Simulation summary

formula; symmetry; system; functional; remark; result
rhombohedral perovskite GaLaO3; -; -; PBE; doubtful; hole mass (harmonic mean over directions) 1.374 m_e
Sb4SeS3I4; Pm; -; RPBE; -; hole mass (harmonic mean over directions) 0.836 m_e
InGaAlAs3; P3m1; -; r²SCAN; -; hole mass (harmonic mean over directions) 0.136 m_e
ZrSn3Se8; P-3m1; sheet, 1 layer; LAK; -; hole mass (harmonic mean over directions) 0.498 m_e
Al3GaTe2Se2; P3m1; -; LDA; -; "hole mass (harmonic mean over directions) 0.267 m_e; energy of mixing from Ga2TeSe and Al2TeSe in the P-6m2 structure -16.93 meV/atom"
W3MoS7Te; Cm; 2D slab, 1L nanosheet; r2SCAN+D3(BJ); doubtful; hole mass (harmonic mean over directions) 0.471 m_e
Bi2Sb2Se3S3; Pm; -; PBEsol+D3(BJ); doubtful: the gap is so narrow that the bands may be inverted; hole mass (harmonic mean over directions) 0.487 m_e
scandium chloride; R-3; 2D slab, 1L nanosheet; r2SCAN+D3(BJ); doubtful; hole mass (harmonic mean over directions) 1.421 m_e
Zn3CdO4; P-43m; -; vdW-DF; -; "hole mass (harmonic mean over directions) 0.341 m_e; highest zone-centre vibration of the computed cell 489.6 cm⁻¹; energy of mixing from ZnO and CdO in the F-43m structure 25.25 meV/atom"
Na4MgTe2Br2; I4/mmm; -; LDA; -; "hole mass (harmonic mean over directions) 0.505 m_e; highest zone-centre vibration of the computed cell 282.2 cm⁻¹"
hexagonal gallium(II) sulfide; -; 2D slab, 1L nanosheet; PBEsol+D3; doubtful; hole mass (harmonic mean over directions) 3.606 m_e
Cs4BiNbBr4Cl8; C2/m; -; PBE; -; "hole mass (harmonic mean over directions) 2.600 m_e; energy of mixing from Cs4BiNbBr12 and Cs4BiNbCl12 in the R-3m structure 0.874 meV/atom"
HfZrTiSiO8; I-4m2; -; PBEsol; -; hole mass (harmonic mean over directions) 4.414 m_e
CdI2-type magnesium iodide; P-3m1; -; r2SCAN+D3(BJ); -; hole mass (harmonic mean over directions) 0.757 m_e
Sc3InGa2Al2O12; R3; -; PBE; doubtful; hole mass (harmonic mean over directions) 2.616 m_e
Cs2ClBr; R-3m; -; PBE; doubtful; hole mass (harmonic mean over directions) 2.405 m_e
BiSbSe2Te; R3m; -; r2SCAN+rVV10; -; hole mass (harmonic mean over directions) 0.301 m_e
Ga2Al2PN3; Fmm2; -; optB88-vdW; -; hole mass (harmonic mean over directions) 0.680 m_e
Ba6SiGeO10; I-42m; -; vdW-DF; doubtful; hole mass (harmonic mean over directions) 1.171 m_e
2H-WSSe; P6_3mc; 2D slab, layer count 3; r²SCAN; -; hole mass (harmonic mean over directions) 1.109 m_e
LuVAs2Cl2; Pm; -; vdW-DF-C09; doubtful; hole mass (harmonic mean over directions) 1.488 m_e
Li4BaN2; I4_1/amd; -; PBE+D4; -; hole mass (harmonic mean over directions) 2.050 m_e
Al2AsSb; Cm; -; PBE; -; "hole mass (harmonic mean over directions) 0.189 m_e; shear modulus (Hill average) 33.52 GPa; Young's modulus (Hill average) 84.14 GPa"
Tl2Ga2Te3Se; Fmm2; -; PBEsol; doubtful: the gap is so narrow that the bands may be inverted; hole mass (harmonic mean over directions) 0.353 m_e